Pb<sub>2</sub>BiMgTiNbO<sub>9</sub> in P3c1; MPB, on r²SCAN with the gap of HSE06; min. pitch of two adjacent waveguides operating at 450 nm: 526 nm